Computed values

formula & case & theory & remark & result \\
\hline
GaAs:Zn (F-43m, [Zn] = 1.4×10²¹ cm⁻³, 6.25% of the Ga sublattice) & periodic array of neutral dopants, at the undoped r2SCAN lattice, no spin-orbit coupling & TASK on r2SCAN geometries & not checked against measurements & zone-folding-corrected Fermi velocity ratio v$_{F}$(doped)/v$_{F}$(undoped band) 0.99; unfolded spectral weight at the Fermi level 88 %; Zn contribution to the band at the Fermi level 4.4 %; fraction of the band on the replaced host atom prior to doping, at the Fermi surface 1.7 % \\
pristine Mo(110) & surface Mo atom (bonded to H and 10 Mo; level with the adsorbate-free surface's top heavy atom; one of 3 alike) beside reacted HI (split into I (on Mo) and H (on Mo)), coverage 0.89 per nm² & r2SCAN+rVV10 & other products may be lower & bond distance R(Mo–H) 2.04 Å; min. Mo-Mo bond distance 2.67 Å; longest Mo–Mo bond length 3.15 Å \\